{"formula": "first transition state in the aqueous oxidation of the In-As bond of In(OH)2(H2O)-AsH2 (a cluster model of InAs) by H2O2", "case": "3 further explicit waters, etchant at 1 mol/L, multistep oxidation; at this point: As-O forms, O-O breaks and 2 H transfers", "xc": "ωB97M-V/SMD//B3LYP-D4", "remark": "probably too high, as this functional overestimates saddles with a long O-O bond", "In-As WBO (bond to leaving group)": 0.86, "partial charge on the central In from IAO population analysis [e]": 1.36, "q_IAO(leaving As) [e]": 0.05}
{"formula": "first intermediate in the cleavage of the In–As bond of the InAs cluster model In(OH)2(H2O)-AsH2 by HCl in aqueous solution", "case": "3 further explicit waters, etchant at 1 mol/L, its parts already together, a path on which the metal first binds the new group; at this point: with the bond whole and a new group other than water on the metal", "xc": "ωB97M-V/SMD//B3LYP-D4", "In-As WBO (bond to leaving group)": 0.97, "partial charge on the central In from IAO population analysis [e]": 1.17, "q_IAO(leaving As) [e]": -0.13, "Wiberg bond index of the newly formed In–Cl bond": 0.67}
{"formula": "third transition state in the aqueous oxidation of the In-As bond of In(OH)2(H2O)-AsH2 (a cluster model of InAs) by H2O2 with H3O⁺", "case": "3 further explicit waters, etchant at 1 mol/L, its parts already together, multistep oxidation; at this point: In-O forms", "xc": "ωB97M-V/SMD//B3LYP-D4", "In-As WBO (bond to leaving group)": 0.54, "partial charge on the central In from IAO population analysis [e]": 1.47, "q_IAO(leaving As) [e]": 0.78, "In-O Wiberg bond order (forming bond)": 0.08}
{"formula": "intermediate in the aqueous cleavage of the In-As bond of In(OH)2(H2O)-AsH2 (a cluster model of InAs) by water", "case": "3 further explicit waters, in pure water, hydrolysis; at this point: with the bond whole and no new group other than water on the metal", "xc": "ωB97M-V/SMD//B3LYP-D4", "In-As WBO (bond to leaving group)": 0.48, "partial charge on the central In from IAO population analysis [e]": 1.47, "q_IAO(leaving As) [e]": 0.29}
{"formula": "third transition state in the aqueous cleavage of the In-As bond of In(OH)2(H2O)-AsH2 (a cluster model of InAs) by acetic acid", "case": "3 further explicit waters, etchant at 1 mol/L, a path on which the metal first binds the new group; at this point: In-O breaks", "xc": "ωB97M-V/SMD//B3LYP-D4", "In-As WBO (bond to leaving group)": 0.55, "partial charge on the central In from IAO population analysis [e]": 1.46, "q_IAO(leaving As) [e]": 0.31}
{"formula": "second transition state in the aqueous oxidation of the In-As bond of In(OH)2(H2O)-AsH2 (a cluster model of InAs) by H2O2", "case": "3 further explicit waters, etchant at 1 mol/L, multistep oxidation; at this point: 2 H transfers", "xc": "ωB97M-V/SMD//B3LYP-D4", "In-As WBO (bond to leaving group)": 0.60, "partial charge on the central In from IAO population analysis [e]": 1.44, "q_IAO(leaving As) [e]": 0.78}
{"formula": "1st TS of In-As scission in InAs wet etching (etchant HCl, water solvent, cluster model In(OH)2(H2O)-AsH2)", "case": "3 further explicit waters, etchant at 1 mol/L, its parts already together, a path on which the metal first binds the new group; at this point: In-Cl forms", "xc": "ωB97M-V/SMD//B3LYP-D4", "In-As WBO (bond to leaving group)": 0.99, "partial charge on the central In from IAO population analysis [e]": 1.24, "q_IAO(leaving As) [e]": -0.10, "In-Cl Wiberg bond order (forming bond)": 0.25}
{"formula": "TS2 (aqueous In–As cleavage by OH⁻, InCl2(H2O)-AsH2 cluster model of InAs)", "case": "3 further explicit waters, etchant at 1 mol/L, hydrolysis; at this point: In-As breaks", "xc": "ωB97M-V/SMD//B3LYP-D4", "In-As WBO (bond to leaving group)": 0.14, "partial charge on the central In from IAO population analysis [e]": 1.28, "q_IAO(leaving As) [e]": 0.16}